Simulation summary

transition-state theory on PBEsol with r2SCAN+rVV10's prefactor gives a lone Ga ad-atom directly on InP(110), with no layer in between (remark: the same calculation in r2SCAN+rVV10 missed its lab check on barriers) a rate per path of hopping in the second easiest direction (25 °C) of 540 s⁻¹, a rate per path of hopping in the second easiest direction (100 °C) of 44000 s⁻¹, a rate per path of hopping in the second easiest direction (250 °C) of 6.7e+06 s⁻¹ and a rate per path of hopping in the second easiest direction (400 °C) of 1.1e+08 s⁻¹.
transition-state theory on r2SCAN+rVV10 with rev-vdW-DF2's prefactor predicts that a lone Zn ad-atom directly on RuAl(110), with no layer in between (remark: this method missed its lab check on barriers; the program warned about an electronic state; the slab's magnetism may be an artefact) has a rate per path of hopping in the second easiest direction (25 °C) of 160 s⁻¹, a rate per path of hopping in the second easiest direction (100 °C) of 17000 s⁻¹, a rate per path of hopping in the second easiest direction (250 °C) of 3.6e+06 s⁻¹ and a rate per path of hopping in the second easiest direction (400 °C) of 7e+07 s⁻¹.
transition-state theory on rev-vdW-DF2 with r2SCAN+rVV10's prefactor gives Mn/NiSi(010) (single adatom, clean surface, Pnma setting with b shortest) (remark: the same calculation in r2SCAN+rVV10 missed its lab check on barriers; probably depends on the cell's size; the thin slab distorts; the surface is metastable, as it has a lower form) a rate per path of hopping in the second easiest direction (25 °C) of 9.8e-12 s⁻¹, a rate per path of hopping in the second easiest direction (100 °C) of 5.8e-07 s⁻¹, a rate per path of hopping in the second easiest direction (250 °C) of 0.16 s⁻¹ and a rate per path of hopping in the second easiest direction (400 °C) of 170 s⁻¹.